formula, case, method, remark, result
clean m-HfO₂(1̄11), "Si atom (in SiH3; bonded to 3 H, and to 2 Hf of the surface) of reacted Si2H6 (split into SiH3 (on O) and SiH3 (on Hf)), areal coverage of 0.76 per square nanometer", r2SCAN+rVV10, other products may be lower, shortest bond length Si-H 1.50 Å; longest bond length Si-H 1.54 Å; shortest bond length Si-Hf (to the surface) 2.86 Å; longest bond length Si-Hf (to the surface) 3.14 Å; height above the adsorbate-free surface's top heavy atom 1.3 Å
"CoSi₂(111) without adsorbates, its outer trilayer consisting of one Co plane between two Si planes", "Si atom (in C4H12NSi; bonded to 2 H and N, and to Co of the surface) of reacted SiH3(NEt2) (split into C4H12NSi (on Co and Si) and H (on Co and Si)), areal coverage of 0.91 per square nanometer", r2SCAN+rVV10, other products may be lower, shortest bond length Si-H 1.49 Å; longest bond length Si-H 1.50 Å; bond length Si-N 1.88 Å; bond length Si-Co (to the surface) 2.25 Å; height above the adsorbate-free surface's top heavy atom 1.8 Å